1. Cd₂HgZnS₄ (P3m1, #156), uniaxial strain ε = -3% along [112̄0]: GGA-PBEsol volume 23.3 Å³/atom
2. LuCoSi₂O₇ (Cmme, #67): PBE+U unit-cell edge length a 7.713 Å, length of lattice vector b 13.00 Å, unit-cell parameter c 4.551 Å
3. NiAl₂ (Immm, #71): GGA-PBEsol volume 13.2 Å³/atom
4. LaTaO₄ (P2/c, #13): GGA-PBE mean La-site bond distance (CN = 6) 2.473 Å
5. Ge2SiN4 (Cc), -0.75% biaxial strain in the (001) plane: PET-OMAD-S (machine-learned potential) energy relative to the unstrained structure 1.681 meV atom⁻¹, avg. in-plane stress (+ = tension) -3.399 GPa
6. Cr2O3 (R-3c): GGA-PBEsol unit-cell edge length a 4.847 Å, unit-cell parameter c 13.74 Å, density ρ 5.418 g/cc, nearest-neighbor distance averaged over all atoms 1.939 Å, shortest bond length from O to its first coordination sphere 1.939 Å, distance from O to its farthest first-shell neighbor 1.999 Å [measured: a = 4.952, c = 13.599 Å (corundum), density 5.21 g/cm³ (specific gravity)]
7. Cd2HgS3 (P3m1), +1% biaxial strain in the (0001) plane: GGA-PBE (remark: without LO-TO splitting) highest optical phonon frequency at Γ 272 cm⁻¹
8. 2H-WTe2 (P63/mmc): r2SCANh calculated band gap 1.34 eV [measured: WTe2 (1T'): band gap 0.06 eV (monolayer, film, epitaxial, approximate, spin-orbit gap, STS and ARPES)]
9. InGa₃N₄ (P4̄m2, #115), under biaxial strain of +2.4% in the (001) plane, other dimensions fixed: SevenNet-l3i5 (machine-learned potential) (remark: without LO-TO splitting) highest optical phonon frequency at Γ 601 cm⁻¹
10. CaF₂ (Pmc2₁, #26): PET-MAD-S 1.6+D3(BJ) (machine-learned potential) relative energy E_rel (reference: Pnma structure) 183.1 meV atom⁻¹
11. ZrMoN₂ (P6̄m2, #187): r2SCAN meta-GGA electronic DOS in a window of about ±0.2 eV centered on the Fermi energy 0.358 states/eV per atom, average band velocity magnitude at E_F 4.642 10⁵ m/s
12. hexagonal WS₂, +1.5% biaxial strain parallel to (0001): rVV10 m_e* 0.46 mₑ